Simulation summary

We ran rev-vdW-DF2 on the CCCC adsorbate on Ru(0001) and found that its d_min(C–Ru), adsorbate C to surface Ru is 2.04 Å and its d_max(C-C) within the adsorbate is 1.37 Å.